Calculations on W2GeSi3 in P2/m with revTPSS yield a D(E) averaged from about 0.4 eV below to about 0.4 eV above EF of 0.148 states/eV per atom.

With PBE+D3(BJ), we obtain for TaWS4 in Cm a lattice parameter a of 11.98 Å, a unit-cell edge length b of 3.233 Å, a c-axis length of 5.615 Å, a D_calc of 7.623 g/cm3, a mean nearest-neighbor separation of 2.422 Å and a cell angle beta (conventional cell) of 99.03 deg.

Calculations on the (100) surface of ferroelectric orthorhombic ZrO2 (13.3-Å-thick slab) with PBE yield an ionization potential (IP) of 7.2 eV.

Calculations on a neutral Sb vacancy defect in BaSb2O6 in P-31m (relative to the pure elements, supercell of 27 atoms) with SevenNet-l3i5 (machine-learned potential) yield a formation enthalpy of 12.8 eV.

Calculations on substitutional Al on the Sn site in SiSn in R-3m (12.5% Al-doped) with PBEsol yield a lattice parameter a of 4.093 Å, a c-axis length of 21.34 Å, a mean dopant–neighbour distance over the 4 closest atoms of 2.556 Å and a relative change in volume per atom of -3.313 %.

Calculations on the (010) surface of CoNiB in Ima2 (9.8-Å-thick slab) with PBEsol yield a vacuum work function of 4.4 eV.

Calculations on substitutional Sn on the Sb site in GeSb2Te4 in R-3m (1 of 8 replaced) with PBEsol yield a substitutional energy of -0.4 eV.

Calculations on P substituting for N (next to 1 Mo and 3 W) in WMoN2 in P3m1 (1 in 18) with PBEsol yield a lattice parameter a of 2.941 Å, a c-axis length of 6.279 Å, a mean dopant–neighbour distance over the 4 closest atoms of 2.416 Å and a relative change in volume per atom of 1.975 %.